DFT results

SrVO3 (strontium vanadium oxide) (space group P21/m), (010) facet, SrVO3-terminated, with SrVO3 beneath, from the bulk band edges by r2SCAN+U -> IP 3.70 eV
C11H16Cl3N5Pd (space group P-1), S on Cl's site, site 2i at 0.05 0.89 0.79 by DD-RSH-CAM (remark: further charges may be stable) -> (0/-) level relative to the valence band maximum 3.25 eV, (0/-) level's depth below the conduction band minimum 2.57 eV
SrSiTeO6 (space group P312), (11-22) surface, ending in O over O by r2SCAN -> filled surface-state position with respect to the VB maximum 0.97 eV, depth of empty surface states below the conduction band minimum 0.85 eV, isotropic surface stress f (tensile positive) 1.1 N/m
rock-salt MgO, complex formed by Al at the Mg position and B at the Mg position by PBE0 (remark: Al_Mg–B_Mg(-1) has rearranged away from the named sites; Al_Mg–B_Mg can rearrange into a lower defect) -> (+/-) level relative to the valence band maximum 6.14 eV
Ti2Ni2GaSb (titanium nickel gallium antimonide) (space group I-42d), N at the Sb position by r2SCAN with HSE06 band edges (remark: further charges may be stable) -> (0/-) level relative to the valence band maximum 0.51 eV, (0/-) level's depth below the conduction band minimum 0.20 eV
(100) high-temperature BaGeO3 surface, Ge-terminated, with Ba2O6 beneath, from the bulk band edges by r2SCAN -> IP 6.18 eV
CuPt-ordered In0.5Ga0.5P (space group R3m), P interstitial by HSE06 -> (+/0) level relative to the valence band maximum 0.69 eV, (+/0) level's depth below the conduction band minimum 0.79 eV, (0/-) level relative to the valence band maximum 1.10 eV, (0/-) level's depth below the conduction band minimum 0.38 eV
Ta2V0.5Cr0.5O6 (space group P42/mnm), substitutionally disordered alloy by r2SCAN+U -> site-averaged size of the atomic-sphere spin moment on chromium 3.07 Bohr magnetons, site-averaged size of the atomic-sphere spin moment on vanadium 2.15 Bohr magnetons
Cu2ScO4 (space group C2/c), (110) surface, ending in half a plane of Cu over ScO, from the bulk band edges by r2SCAN -> IP 6.20 eV
MgBeSe2 (magnesium beryllium selenide) (space group I-42d), N at the Se position by r2SCAN with HSE06 band edges (remark: further charges may be stable) -> no-phonon line energy for electron trapping by the defect in charge state 0 2.78 eV, d_FC (electron capture, initial charge state 0) 0.88 eV, mean phonon energy E_ph for capture of an electron by the 0 charge state 29 meV, lower-bound Huang-Rhys factor for capture of an electron by the defect with charge 0 30.0, configuration-coordinate crossing-point barrier for electron capture by the 0 charge state 1.03 eV, emission peak energy for radiative electron capture in charge state 0 1.90 eV
spinel MnCr2S4, Cr_Mn + Mn_Cr antisite pair, charge: 0 by r2SCAN -> formation energy of a close antisite pair 1.44 eV
o-HfO2 (space group Pca21), complex formed by N at the O position and Si at the Hf position by r2SCAN -> pair binding energy for N_{O}³⁺ + Si_{Hf}⁰ ⇌ (N_{O}-Si_{Hf})³⁺ (energy cost of separating the pair) 2.26 eV, pair binding energy for N_{O}⁺ + Si_{Hf}⁰ ⇌ (N_{O}-Si_{Hf})⁺ (energy cost of separating the pair) 1.28 eV, pair binding energy for N_{O}⁻ + Si_{Hf}⁰ ⇌ (N_{O}-Si_{Hf})⁻ (energy cost of separating the pair) 0.36 eV